{"formula": "B-doped W Σ13(510) GB (interstitial site 1)", "xc": "PET-MAD (a learned potential)", "segregation energy normalized by the number of defects [eV]": -4.15, "volume expansion per unit boundary area [Å]": 0.347}
{"formula": "Ru(11-22) GB with C_i at site 2", "xc": "PET-MAD (a learned potential)", "segregation energy normalized by the number of defects [eV]": -0.0348, "grain boundary excess energy [J/m2]": 0.511, "volume expansion per unit boundary area [Å]": 0.343}
{"formula": "Σ7(123) grain boundary in Rh with H at interstitial site 1, S at interstitial site 3, substitutional H at the loose site and substitutional P at the tight site", "xc": "DFT (r2SCAN)", "segregation energy normalized by the number of defects [eV]": -0.93, "grain boundary excess energy [J/m2]": -0.833, "volume expansion per unit boundary area [Å]": 1.41, "specific grain boundary resistance [fΩ m²]": 0.8098}
{"formula": "Σ3(111) grain boundary in Cu, second form, with C in hole 1 and its roomy atom taken out and O for its tight atom, in a 4-fold cell", "xc": "r2SCAN (on a learned potential's structure, mesh ang: 32)", "segregation energy normalized by the number of defects [eV]": -0.403, "grain boundary excess energy [J/m2]": 0.0524}
{"formula": "Σ13(510) grain boundary in Cu with a vacancy at the loose site and substitutional S at the tight site", "xc": "PET-MAD (a learned potential, grain ang: 18, relaxed ang: 12)", "segregation energy normalized by the number of defects [eV]": -0.359, "volume expansion per unit boundary area [Å]": 1.04}
{"formula": "Σ5(310) grain boundary in tungsten with hydrogen segregated to interstitial site 1", "xc": "PET-MAD (a learned potential)", "segregation energy normalized by the number of defects [eV]": -1.05, "grain boundary excess energy [J/m2]": 1.09, "volume expansion per unit boundary area [Å]": 0.393}
{"formula": "(10-11) GB in Ru with F substituting for Ru at the site of large Voronoi volume", "xc": "PET-MAD (a learned potential)", "segregation energy normalized by the number of defects [eV]": -1.31, "volume expansion per unit boundary area [Å]": 1.05}
{"formula": "a Σ17(530) grain boundary in Cu, second form, with O in hole 1", "xc": "DFT (r2SCAN)", "segregation energy normalized by the number of defects [eV]": -1.02, "grain boundary excess energy [J/m2]": 0.869, "volume expansion per unit boundary area [Å]": 0.628, "specific grain boundary resistance [fΩ m²]": 0.5017}